First-principles data

We ran r2SCAN on r2SCAN+rVV10 geometries on a free-standing ($\bar{1}$11) slab of monoclinic (P21/c) ZrO$_{2}$ with 5 cation layers (with 1 HCl taken up on each face per 44 Å² cell) (remark: not checked against measurements; sensitive to the arrangement of H) and found that its magnitude of the difference between its faces' vacuum levels is 0.00 eV.
We ran HISS on missing O atom with 2 H atoms added, near the boundary of amorphous Al$_{2}$O$_{3}$ on amorphous InGaZnO$_{4}$ (1.5 Å into the amorphous InGaZnO4 from interface 1) (remark: one site in one model; a nearby site is lower; a lower state of another sort isn't counted; a lower structure may be missing; the passivant doesn't stay bonded at the defect; includes a wider rearrangement of the stack; not checked against measurements) and found that its passivation reaction energy (negative if exothermic) exchanging atoms with H2 molecules (Fermi level at mid-gap of amorphous InGaZnO4) is -4.05 eV.
When the perovskite polymorph of CaSnO$_{3}$ (stress-free, space group Pnma, pseudocubic axes a ≤ b ≤ c, single domain at 0 K and fixed strain) is calculated with PBEsol (remark: not checked against measurements), the permittivity between fields of ±1 MV/cm (along a) is 25.5, the polarization induced by 1 MV/cm (along a) is 2.17 μC/cm² and the energy density stored at 1 MV/cm (along a) is 1.09 J/cm³.
We ran r2SCAN+rVV10 on the reaction Ge2H6(g) → Ge2H5* + H* (dissociative adsorption) at two neighbouring rebonded atoms at a step's foot (bare Si and bare Si) on clean Si(001)-(2×1) with rebonded SB steps (4.73 nm² cell) (remark: the steps were kept buckled, though a level form with spins is lower in some methods) and found that its zero-point correction to the transition-state energy (relative to the separated reactants) is -0.08 eV.
We ran rev-vdW-DF2//r2SCAN+rVV10 on the reaction Ru(EtCp)(dmpd) → Ru(dmpd)* + EtCp* (Ru(EtCp)(dmpd) = (2,4-dimethylpentadienyl)(ethylcyclopentadienyl)ruthenium) at a full inhibitor layer of butanethiol (bound by BuSH → C4H9S* + ½ H2; 5.6 per nm²) on clean TiN(100) (1.78 nm² cell) (remark: not checked against measurements; a structure isn't fully relaxed; a surface atom is drawn up, over an unknown barrier; from a constrained structure, not a true saddle; its electronic state is in doubt; the inhibitors move aside, over an unknown barrier; the reference layer relaxed to a lower form) and found that its transition-state energy (relative to the separated reactants) is 7.67 eV, its activation barrier (from the adsorbed state) is 8.07 eV and its shift of the transition-state energy by the inhibitor (inhibited less uninhibited surface, each at its best site) is 7.05 eV.
When the reaction [C5H13O2Si]* + Ru(tmm)(CO)3 → [C5H13O2Si]Ru(tmm)(CO)2* + CO (Ru(tmm)(CO)3 = tricarbonyl(trimethylenemethane)ruthenium) at a full inhibitor layer of trimethoxy(propyl)silane (bound by Si(nPr)(OMe)3 + H* → SiC5H13O2* + CH4O; 2.0 per nm²) on amorphous TiO$_{2}$ surface bearing 4.1 OH groups per nm² (1.46 nm² cell, gas at 10 Pa) is calculated with transition-state theory on r2SCAN+rVV10 (remark: not checked against measurements; an unconfirmed saddle; one patch of a glass that a learned potential made; with estimated vibrations), the log10 of the net rate per site in s⁻¹, ignoring competing reactions (150 °C) is -14.0, the log10 of the net rate per site in s⁻¹, ignoring competing reactions (250 °C) is -11.5 and the log10 of the net rate per site in s⁻¹, ignoring competing reactions (350 °C) is -9.8.
When atomic B on the Al-terminated Al3Ta(110) surface (1.4 B atoms/nm², most stable site) is calculated with RPBE on rescaled rev-vdW-DF2 geometries (remark: the same calculation in rev-vdW-DF2 missed its lab check on pure metals), the adsorption energy (B taken from gaseous BH3 minus 3/2 H2, negative if exothermic) is 0.80 eV.
We ran a mean-field microkinetic model on optB88-vdW//rev-vdW-DF2 (worse than guessing on published processes) on thermal ALD of RhSi on Si-terminated MnP-type RhSi(011) (axes b < a < c) from Rh(C2H4)2Cp, then SiH3Cl (doses: 10 Pa for 2 s then 100 Pa for 10 s, with 5 s purges) (remark: this model missed its lab check; the model has no sink for the precursor's carbon, so any that stays limits growth; some by-products' volatility is assumed; self-limited growth) and found that its net Rh growth per cycle (400 °C) is 5.1 atoms/nm² and its net Si growth per cycle (400 °C) is 6.8 atoms/nm².